formula; symmetry; case; method; remark; result
vitreous InGaZnO₄; -; one Kr atom, at the minimum-energy site of one simulation cell, centre 2.12 Å from the closest atom of the guest-free glass, closest contact Kr···Zn = 2.74 Å; PBE0-D3(BJ) on r2SCAN+rVV10 geometries; "not checked against measurements; a learned potential made the glass; bonds of the glass change"; gas insertion energy E_ins (w.r.t. the free gas, negative for binding) 1.08 eV
F-precovered (15.4 atoms/nm²), Si-terminated C54-TiSi₂(111) with adsorbed SiH₃CH₃; -; in-plane cell area 1.36 nm²; RPBE//rev-vdW-DF2; "the same calculation in rev-vdW-DF2 missed its lab check on clean surfaces; the surface itself rearranges; the layer rearranges into a lower form than its reference; the layer has a lower arrangement that the search missed; may include a further rebuilding of the surface"; adsorption energy (negative values indicate binding) 0.11 eV
a-HfO₂ terminated by OH at an areal density of 6.7 nm⁻²; -; "band of the Hf-O stretch of O bonded to two Hf (mixed with the Hf-O stretch of OH bonded to two Hf; one mode per cell) at the reacting site before the step O-H* + O-HfCl3* → (O)2HfCl2* + HCl (earlier: HfCl4 binds at O-H and loses Cl as HCl), in-plane cell area of 1.2 nm²"; rev-vdW-DF2; "such values missed their lab check in r2SCAN+rVV10; one small patch, and a learned potential made the glass; less sure, as it couples to atoms that were held"; ν̃_harm 428 cm^-1
ZrCp(NMe2)3 adsorbed on bare GaAs(110); -; molecular adsorbate, areal density 0.74 nm⁻²; HSE06-D3//r2SCAN+rVV10; the same calculation in r2SCAN+rVV10 missed its lab check; E_ads (negative for stable adsorption) -1.81 eV
substitutional Fe on the Hf site in freestanding 1T-HfSe₂ monolayer; -; -; DFT-HSE06; "depends on the cell's size; a hybrid suits the metal reservoir poorly; a lower bound, as the guest's own compounds aren't counted; not checked against measurements"; "neutral dopant formation energy in Hf-rich conditions with bcc Fe as the dopant reference 4.29 eV; neutral dopant formation energy in Se-rich conditions with bcc Fe as the dopant reference -0.36 eV"
β-Si₃N₄(0001) surface terminated with 6.0 F and 6.0 NH per nm²; -; "etch step (*N)SiF3 + Cl(g) → *N• + SiClF3(g) (Cl• breaking the last Si-N back bond, from the Si side; once the site has reacted with 2 HF), surface area of 1.50 nm² per cell"; HSE06-D3(BJ)//r2SCAN+rVV10; "this method missed its lab check on barriers; semilocal DFT tends to lower or remove radicals' barriers; without the halogen atom's spin-orbit coupling"; apparent activation barrier relative to the separated reactants 0.29 eV
HfSiO₄; I4₁/amd; silicon antisite on the hafnium site paired with fluorine replacing oxygen (Si_Hf–F_O), charge -1, atom: F with 1 Si at 1.62 Å and 1 Hf at 2.36 Å, part of the defect; PBEsol ΔSCF on r2SCAN geometries; such values missed their lab check, which had only other elements; F 1s core-level binding energy shift relative to substitutional F on the O site in charge state +1 -1.60 eV
aqueous Hf(OH)₃-OHf(OH)₃ + H₃PO₄ reaction (Hf–O cleavage, HfO₂ cluster model); -; no explicit water beyond the model, etchant concentration 1 mol·L⁻¹, initial binding of the new group at the metal; r2SCAN-D4/SMD//B3LYP-D4; "this method missed its lab check; includes the metal's uptake of water; the metal may hold too few waters; forms with a further bridge, which can be much lower, were left out"; "Gibbs free energy of the fifth transition state (Hf–O bond cleavage) relative to the separated reactants at 25 °C -40.4 kJ mol⁻¹; ΔG(separated reactants → product complex) at 25 °C -48.0 kJ mol⁻¹"
Rh; Fm3̄m; (111) cleavage through a layer of substitutional Cd on Rh sites, Cd coverage 4.0 atoms nm⁻² or 1 per 4 primitive 1×1 cells, no net cell charge, cleavage through a 2.19 Å interlayer gap; DFT-r2SCAN; r2SCAN probably overstates the clean faces' magnetism; "cohesive stress at a rigid separation of 0.25 Å 25.8 GPa; cohesive stress at a rigid separation of 0.45 Å 30.3 GPa; cohesive stress at a rigid separation of 0.65 Å 28.7 GPa; cohesive stress at a rigid separation of 0.9 Å 23.6 GPa; cohesive stress at a rigid separation of 1.4 Å 13.4 GPa; cohesive stress at a rigid separation of 2.2 Å 4.48 GPa"
oxygen dangling bond (two hafnium neighbors) with added hydrogen close to the interface of amorphous HfO₂ on single-layer WS₂; -; d_int = 1.2 Å (in a-HfO₂, from interface #2); r2SCAN+rVV10; "one site in one model; a lower structure may be missing; not checked against measurements"; "binding energy relative to a free H atom, positive if bound, Fermi level at the valence-band top of 1L WS₂ 4.54 eV; Eb relative to an isolated H atom (positive if bound), EF at midgap of monolayer WS₂ 3.69 eV; energy to remove the bound H as a free atom, with EF at the CBM of monolayer WS₂ 2.83 eV"
reactant complex of the gas-phase protolysis Co(tmeda)Cl2 + (CH3)3CNH2 → Co((CH3)3CNH)(tmeda)Cl + HCl; -; "quartet; tmeda: tetramethylethylenediamine"; PBE0-D3(BJ)//ωB97X-D3(BJ); not checked against measurements; ΔH_298 with respect to the isolated reactants -51.2 kJ mol⁻¹
hydroxylated (1̄11) surface of monoclinic ZrO₂ with 4.5 bridging OH groups per nm²; -; "band of the Hf-O stretch of OH bonded to Hf and Zr (mixed with the bend of OH bonded to Hf and Zr; Hf-O stretch of O bonded to Hf and two Zr; one mode per cell) at the reacting site after the step O-H* + HfCl4 → O-HfCl3* + HCl, in-plane cell area of 1.3 nm²"; r2SCAN+rVV10; "not checked against measurements; the product may have lower forms; less sure, as it couples to atoms that were held"; IR intensity per cell with the field normal to the surface 0.0 km/mol
amorphous indium gallium zinc oxide with an atomic ratio of In:Ga:Zn = 1:4:1; -; O atom (bonded to 2 Ga and 2 Zn at 1.89 to 2.10 Å), non-defective cell, melt-quench realization 7; DFT-r2SCAN; "such values missed their lab check; a learned potential made the glass"; "¹⁷O NMR quadrupolar coupling parameter C_Q 3.08 MHz; EFG tensor asymmetry 0.85"
α-cristobalite SiO2(101) with 4.9 single silanols per nm²; -; "etch step (*O)3SnF + HF(g) → (*O)2SnF2···*OH (HF adding across the Sn-O back bond; Sn in place of the reacting Si atom), 1.63 nm² cell"; HSE06-D3(BJ)//r2SCAN+rVV10; the product has a lower form; calculated band gap of the thin slab with adsorbed products, including surface states 6.09 eV
CH₃CH₂I* dissociation to CH₂CH₂I* + H* on CO/Ru(0001) with 9.8 CO species/nm²; -; in-plane cell area 1.02 nm²; harmonic transition-state theory on optB88-vdW//rev-vdW-DF2; "the same calculation in rev-vdW-DF2 missed its lab check on clean surfaces' barriers; an adsorbed state may be short-lived; only an estimate, as no saddle converged; further bonds break past the saddle"; log10 of the reverse rate constant in s⁻¹ at 300 °C, per site at unit coverages 9.3
SiBr₃I on Si-terminated Mo₅Si₃(110); -; -; rev-vdW-DF2; this method missed its lab check; "adsorption energy (negative values indicate binding) -0.79 eV; formation energy ΔEf with respect to gaseous HBr, SiH₄, HI and H₂ -3.69 eV"
AlH₂Cl* dissociation to AlHCl* + H* on the RuAl(110) surface exposing both Al and Ru; -; -; RPBE//rev-vdW-DF2; the top lies below the separated reactants or products; "Ea from the adsorbed reactant 0.03 eV; transition-state level on the energy profile, with the gas-phase reactant as zero -3.25 eV"
single Ta adatom on suspended single-layer 1H-MoS₂ containing one S vacancy in its upper face, at 4% biaxial tension; -; -; RPBE on r2SCAN+rVV10 geometries; the same calculation in r2SCAN+rVV10 missed its lab check; "Eb at the lowest-energy site, relative to the free atom (positive = bound) 5.70 eV; transition-state energy relative to the isolated atom, for passage through the sheet -3.31 eV; energy of the lowest-energy site referenced to the adatom on the pristine sheet -2.88 eV; ΔETS for passing through the sheet (ref. adatom on pristine sheet) -0.49 eV"
single B atom inserted into amorphous TaN; -; one supercell, rate-limiting saddle of the lowest-barrier percolating path, N at 1.39 Å and Ta at 2.13, 2.33 and 2.36 Å nearby, without ZPE; RPBE on rescaled r2SCAN geometries; "not checked against measurements; for H in metallic glasses such barriers are mostly above the measured ones; a learned potential made the glass"; apparent activation energy of permeation per atom, α-rhombohedral B reference 2.34 eV
clean TiN(100) surface; -; "surface Ti atom (bonded to 5 N, and to C of the adsorbate; 0.1 Å above the adsorbate-free surface's top heavy atom) beside the adsorbed product of the step GaEt3 → GaEt2* + Et*, adsorbate coverage of 0.86 per nm²"; r2SCAN ΔSCF on r2SCAN+rVV10 geometries; "its lab check passed, but had no case like this; the product may have lower forms"; "Ti 2p3/2 binding energy shift relative to the substrate peak 0.37 eV; initial-state contribution to the Ti 2p3/2 core-level shift relative to the substrate peak 0.31 eV; Ti 2p3/2 final-state shift vs. the substrate line 0.06 eV"
an extra Li atom in amorphous HfSiO4; -; charge +1, mean over cells' lowest sites; DFT-r2SCAN; "this method missed its lab check; a learned potential made the glass"; NN distance around Li 1.97 Å
bilayer of GaSe-type GaInTe2 (Te-Ga-In-Te from the bottom) on GaSe-type GaInTe2 (Te-In-Ga-Te from the bottom) in AbbA BaaB stacking; -; bottom-up stacking notation, uppercase anions; DFT (LDA); not checked against measurements; "E_VBM − E_vac (top side) -5.176 eV; conduction band minimum relative to the top vacuum level -4.476 eV"
Cu; Fm3̄m; randomly distributed Pt_Cu substitutional defects, 12.0 defects per 100 lattice sites, static lattice, directionally averaged; LDA + Kubo-Greenwood on PBEsol geometries; spin-orbit coupling, which is left out, would probably raise it; "residual resistivity ρ0 17.3 μΩ-cm; specific residual resistivity of the defects ρ0/c 1.4 μΩ cm per % of sites"
hydroxylated β-Ga2O3(010), with 5.8 terminal OH and 5.8 bridging OH per nm²; -; recoil ejection of H from the surface, 1.37 nm² slab at 0 K, outermost H with 1 bond to substrate O, launched at 5.703 eV along the outward normal, single run; r2SCAN molecular dynamics; -; "normal kinetic energy of the H atom at 1.79 fs 3.18 eV; normal kinetic energy of the H atom at 4.55 fs 1.04 eV; normal kinetic energy of the H atom at 9.21 fs 0.40 eV; normal kinetic energy of the H atom at 15.95 fs 0.24 eV; normal kinetic energy of the H atom at 23.96 fs 0.20 eV"
a shorted capacitor of wurtzite Al0.67Sc0.33N (0001) between Si-ended CoSi2(111) electrodes; -; 8 cation planes thick, ordered alloy with zigzag chains of the rarer cation, fluorite-type CoSi2 strained to fit the film, abrupt single-domain model, polarized from bottom to top, with one N vacancy in the outermost layer at the top interface, one per 83 Å², neutral cell, planes counted from the interface that the polarization points away from; r2SCAN+rVV10; "not checked against measurements; an electrode reconstructed"; "defect-induced band shift in cation layer 7 with respect to the Fermi level -0.14 eV; defect-induced band shift in cation layer 8 with respect to the Fermi level -0.04 eV"
molybdenite (MoS₂); P6₃/mmc; oxygen replacing sulfur paired with fluorine replacing sulfur (O_S–F_S), 2H polytype, at the measured lattice, charge -1, atom: O with 3 Mo at 1.99 to 2.06 Å and 1 F at 2.55 Å, part of the defect; PBEsol ΔSCF on r2SCAN geometries; such values missed their lab check; O 1s core-level binding energy shift relative to substitutional O on the S site in charge state 0 -0.29 eV
Ge(100)-(2×1), with one OH and one H on each dimer, and every OH on the same side of the row; -; "surface O atom (bonded to H and Ge, and to Al of the adsorbate; 0.1 Å below the adsorbate-free surface's top heavy atom) beside the adsorbed product of the step O-H* + AlMe2(OiPr) → O-AlMe(OiPr)* + CH4, coverage 0.78 per nm²"; r2SCAN ΔSCF on r2SCAN+rVV10 geometries; "its lab check passed, but had no case like this; the product may have lower forms"; O 1s core ionization energy (relative to the vacuum level of the surface with no adsorbate, calibrated using one experimental peak) 537.46 eV
O_1 on Ta(100); -; -; r2SCAN+rVV10; -; "nearest-neighbour distance to Ta at the saddle point for the most facile hop 1.96 Å; adatom height at the transition state of the easiest hop, relative to the clean surface's outermost atom 1.21 Å; net Bader charge at the saddle point of the lowest-energy hopping path -1.22 e; adatom spin moment magnitude (Hirshfeld) at the lowest-barrier hopping saddle point 0.00 μB"
intermediate complex in the gas-phase oxidative addition reaction of CoH(PF₃)₃ with H₂ yielding CoH₃(PF₃)₃; -; S = 0, new bonds formed and old bonds not yet broken; ωB97M-V//ωB97X-D3(BJ) (ωB97X-V for some structures); not checked against measurements; ΔH_298 with respect to the isolated reactants -87.0 kJ mol⁻¹
interstitial O near the interface of amorphous HfO2 on amorphous Al2O3; -; 3.1 Å into the amorphous HfO2 from interface 1, bonded to 2 Hf + 1 O at charge +2, bonded to 3 Hf at charge -2; DFT-HSE06; "one site in one model; the glass itself may hold the carrier; includes a wider rearrangement of the stack; the defect moves or rebonds away from this site; not converged with the cell's size; this method missed its lab check; includes rebonding"; offset ΔQ of the potential energy minima in the configuration coordinate diagram, +2/0 29.2 amu^½ Å
h-BN; P6₃/mmc; nitrogen antisite on the boron site paired with magnesium replacing boron (N_B–Mg_B), at the measured lattice, charge +2, spin 1/2, about C1 symmetry, nucleus: N with 3 B at 1.43 to 1.45 Å, 2.4 Å from the atom with the most spin; PBEsol on HSE06 geometries; -; "¹⁴N Fermi contact hyperfine constant 5.65 MHz; ¹⁴N anisotropic hyperfine constant b (A∥ = a + 2b) 2.63 MHz; CQ(¹⁴N) 0.35 MHz; net spin within the atom's Voronoi cell 0.045 electrons"
wurtzite AlN with Mg on 16.7% of the cation sites and Ti on 16.7% of the cation sites; -; (0001) film at -3% biaxial strain, one quasi-random Al32Mg8Ti8N48 cell, uniform polarization reversal through the layered hexagonal structure; r2SCAN+rVV10; not checked against measurements; "polarization reversal barrier 499.5 meV per formula unit; energy of the polarization-reversed state with respect to the starting state, for a fixed dopant arrangement -0.9 meV per formula unit; ferroelectric polarization Ps along c, half of the total reversal 2P_s 140.3 μC cm⁻²"